{"compound": "tetragonal Mg2MnFeO6", "space_group": "P4/mmm", "method": "LDA", "remark": "doubtful: it includes the strain energy of another functional's geometry", "E_f [eV per atom]": -1.98}
{"compound": "orthorhombic MnSnBi", "space_group": "Fmmm", "method": "LDA", "remark": "without LO-TO splitting", "maximum zone-center phonon frequency (no LO-TO splitting) [cm⁻¹]": 195}